{"formula": "AlN(0001) with 75% F coverage relative to the top-layer Al sites", "case": "surface Al atom (bonded to 3 N, and to C of the adsorbate; 1.6 Å below the adsorbate-free surface's top heavy atom) beside reacted ZnEt2 (split into C2H5Zn (on F) and C2H5 (on Al)), coverage 1.00 per nm²", "xc": "PBEsol ΔSCF on r2SCAN+rVV10 geometries", "remark": "its lab check passed, but had no case like this; the slab has an unscreened polarization field; the slab's own field lowers the top's lines by roughly 0.55 eV against the substrate's; its calibration, in a metal, may not carry over; other products may be lower", "Al 2p3/2 BE (vs. E_vac of the adsorbate-free surface, one-point calibration to experiment) [eV]": 79.02}
{"formula": "bare α-Al2O3(1-102)", "case": "surface Al atom (bonded to 5 O, and to O of the adsorbate; 0.2 Å below the adsorbate-free surface's top heavy atom; Al-O 1.80 to 2.09 Å, Al-adsorbate O 1.85 Å) beside reacted acetylacetone (enol) (split into C5H7O2 (on Al) and H (on O)), coverage 0.82 per nm²", "xc": "PBEsol ΔSCF on r2SCAN+rVV10 geometries", "remark": "its calibration, in a metal, may not carry over; other products may be lower", "Al 2p3/2 BE (vs. E_vac of the adsorbate-free surface, one-point calibration to experiment) [eV]": 78.88}
{"formula": "clean Al(111)", "case": "surface Al atom (bonded to 6 Al, and to 2 O of the adsorbate; 0.4 Å above the adsorbate-free surface's top heavy atom) beside reacted H2O2 (split into H2O (on Al) and O (on Al)), coverage 0.91 per nm²", "xc": "r2SCAN ΔSCF on r2SCAN+rVV10 geometries", "remark": "its lab check passed, but had no case like this; other products may be lower", "binding energy of the Al 2p3/2 photoemission line (zero at the Fermi level, calibrated using one measured line) [eV]": 73.67, "Al 2p3/2 relative binding energy (substrate line set to zero) [eV]": 1.02, "initial-state term of ΔE_B(Al 2p3/2) relative to the substrate line [eV]": 0.80, "final-state contribution to the Al 2p3/2 core-level shift relative to the substrate peak [eV]": 0.22}